NbPt2S5Se in P3m1, no. 156
functional: LDA
density of states within about 0.2 eV of the Fermi energy: 0.277 states/eV per atom

Al5N2As3 in R3m, no. 160, on the lattice of Al5N2P3
functional: r2SCAN
density of states within about 0.2 eV of the Fermi energy: 0.050 states/eV per atom

L12 FePd3, at 5 GPa
functional: HSE06
density of states within about 0.2 eV of the Fermi energy: 0.354 states/eV per atom
near-EF spin polarization: -37.48 %
largest local magnetic moment (spin contribution): 3.827 μ_B
experiment: FePd3 (Cu3Au type, Pm-3m) at ambient pressure: ordered moment = 2.86 μB (for Fe)

BaAgAl2Si in Imm2, no. 44
functional: SCAN
density of states within about 0.2 eV of the Fermi energy: 0.246 states/eV per atom

Ti4Mo3Pt in Pmmm, no. 47
functional: r²SCAN+rVV10
density of states within about 0.2 eV of the Fermi energy: 1.008 states/eV per atom

YTi5Al4 in P4/mmm, no. 123, on the lattice of YSc5Al4
functional: LDA
density of states within about 0.2 eV of the Fermi energy: 1.671 states/eV per atom
near-EF spin polarization: 5.24 %
largest local magnetic moment (spin contribution): 0.614 μ_B

Pt2CuAl in Pmmm, no. 47
functional: SCAN
density of states within about 0.2 eV of the Fermi energy: 0.230 states/eV per atom
energy relative to the I4/mmm phase: 18.71 meV atom⁻¹

HfCo2Ga in Fm-3m, -3% uniaxial strain along [111], other dimensions held
functional: AM05
density of states within about 0.2 eV of the Fermi energy: 0.577 states/eV per atom
mean carrier speed at the Fermi energy: 3.043 10⁵ m/s
near-EF spin polarization: 31.18 %
largest local magnetic moment (spin contribution): 0.476 μ_B
energy difference ΔE with respect to the unstrained lattice: 13.48 meV atom⁻¹
axial stress under uniaxial loading (tensile positive): -11.43 GPa

ScAgO in P4/nmm, no. 129
functional: PBEsol
density of states within about 0.2 eV of the Fermi energy: 0.232 states/eV per atom
polycrystalline shear modulus in the Voigt-Reuss-Hill approximation: 32.86 GPa
polycrystalline Young's modulus (Hill): 87.72 GPa
single-crystal elastic constant C11: 139.6 GPa
single-crystal elastic constant C12: 90.91 GPa
single-crystal elastic constant C13: 60.08 GPa

Pd3In in Pm-3m, no. 221, +1.5% biaxial strain in the (111) plane
functional: r2SCAN
density of states within about 0.2 eV of the Fermi energy: 0.742 states/eV per atom
mean carrier speed at the Fermi energy: 3.799 10⁵ m/s
energy difference ΔE with respect to the unstrained lattice: 5.477 meV atom⁻¹
average in-plane stress (σxx + σyy)/2 (tensile > 0): 3.504 GPa

NbNiSi in I4/mmm, no. 139
functional: LDA
density of states within about 0.2 eV of the Fermi energy: 0.662 states/eV per atom

Hf2RhAu3 in P4mm, no. 99
functional: PBEsol
density of states within about 0.2 eV of the Fermi energy: 0.450 states/eV per atom

GaAlAsBi in P3m1, no. 156, on the lattice of GaAlAsSb
functional: TASK
density of states within about 0.2 eV of the Fermi energy: 0.027 states/eV per atom

Ti2WB2 in P4/mbm, no. 127
functional: HSE06
density of states within about 0.2 eV of the Fermi energy: 0.346 states/eV per atom

Zr2Ru in I4/mmm, no. 139
functional: PBEsol
density of states within about 0.2 eV of the Fermi energy: 0.936 states/eV per atom
mean carrier speed at the Fermi energy: 3.447 10⁵ m/s
polycrystalline shear modulus in the Voigt-Reuss-Hill approximation: 65.59 GPa
polycrystalline Young's modulus (Hill): 171.7 GPa
single-crystal elastic constant C11: 274.4 GPa
single-crystal elastic constant C12: 97.50 GPa

Sr2ZnAl6 in C2/m, no. 12, on the lattice of Ca2ZnAl6
functional: r2SCAN
density of states within about 0.2 eV of the Fermi energy: 0.327 states/eV per atom

AlZrZnSn in Pmmm, no. 47
functional: PBEsol
density of states within about 0.2 eV of the Fermi energy: 0.455 states/eV per atom
mean carrier speed at the Fermi energy: 5.913 10⁵ m/s
polycrystalline shear modulus in the Voigt-Reuss-Hill approximation: 47.10 GPa
polycrystalline Young's modulus (Hill): 121.9 GPa
Drude plasma energy ħω_p averaged over directions: 6.023 eV
ρ × λ (directional average): 10.95 10⁻¹⁶ Ω m²

AgCu3Al2 in P3m1, no. 156
functional: r2SCAN
density of states within about 0.2 eV of the Fermi energy: 0.295 states/eV per atom
Drude plasma energy ħω_p averaged over directions: 7.356 eV
unscreened plasma energy in the basal plane: 7.096 eV
ħω_p,c: 7.850 eV
ρ × λ (directional average): 9.496 10⁻¹⁶ Ω m²
resistivity–mean free path product in the basal plane: 9.332 10⁻¹⁶ Ω m²

WRuCoIr in Pmmm
functional: MS-B86bl
density of states within about 0.2 eV of the Fermi energy: 0.427 states/eV per atom
mean carrier speed at the Fermi energy: 5.193 10⁵ m/s

Zr2Ti3Ir in R-3m, no. 166
functional: optB88-vdW
density of states within about 0.2 eV of the Fermi energy: 1.149 states/eV per atom

Ta3Zn in Pm-3n, no. 223
functional: HSEsol
density of states within about 0.2 eV of the Fermi energy: 0.800 states/eV per atom

ZrCu2Sn in P63/mmc, no. 194
functional: HSE06
density of states within about 0.2 eV of the Fermi energy: 0.141 states/eV per atom

CrCo3 in Pm-3m
functional: PBEsol
density of states within about 0.2 eV of the Fermi energy: 1.466 states/eV per atom
mean carrier speed at the Fermi energy: 2.109 10⁵ m/s

In3Te4 in R-3m, no. 166, +0.75% uniaxial strain along [1-100]
functional: HSE06+D3(BJ)
density of states within about 0.2 eV of the Fermi energy: 0.175 states/eV per atom
energy difference ΔE with respect to the unstrained lattice: 0.332 meV atom⁻¹
axial stress under uniaxial loading (tensile positive): 0.475 GPa

Fe5Al3 in Im-3m, no. 229
functional: r2SCAN
density of states within about 0.2 eV of the Fermi energy: 0.760 states/eV per atom
near-EF spin polarization: -51.34 %
largest local magnetic moment (spin contribution): 2.775 μ_B

NiSn in P63/mmc, no. 194
functional: PBEsol
density of states within about 0.2 eV of the Fermi energy: 0.512 states/eV per atom
mean carrier speed at the Fermi energy: 7.110 10⁵ m/s

Ca3GaO in Pm-3m, no. 221
functional: LDA
density of states within about 0.2 eV of the Fermi energy: 0.788 states/eV per atom

ordered AgGaS0.5Se1.5 in R3m, no. 160, on the lattice of In2Ga2SSe3
functional: optB86b-vdW
density of states within about 0.2 eV of the Fermi energy: 0.721 states/eV per atom

NbTi3Si2Ge2 in Pm, no. 6
functional: HSE06
density of states within about 0.2 eV of the Fermi energy: 0.405 states/eV per atom

Sr2Au in Pnnm
functional: PBEsol
density of states within about 0.2 eV of the Fermi energy: 0.582 states/eV per atom
polycrystalline shear modulus in the Voigt-Reuss-Hill approximation: 9.95 GPa
polycrystalline Young's modulus (Hill): 26.11 GPa
ν (Hill average): 0.312
polycrystalline longitudinal sound velocity: 2.653 km/s
polycrystalline transverse sound velocity: 1.385 km/s

CaAl2SiSn in P3m1, on the lattice of SrAl2SiSn
functional: r2SCAN
density of states within about 0.2 eV of the Fermi energy: 0.159 states/eV per atom
Drude plasma energy ħω_p averaged over directions: 2.074 eV
unscreened plasma energy in the basal plane: 2.409 eV
ħω_p,c: 1.139 eV
ρ × λ (directional average): 60.41 10⁻¹⁶ Ω m²
resistivity–mean free path product in the basal plane: 46.93 10⁻¹⁶ Ω m²

Al2Rh in Pmmm, on the lattice of Al2Cu
functional: rev-vdW-DF2
density of states within about 0.2 eV of the Fermi energy: 0.320 states/eV per atom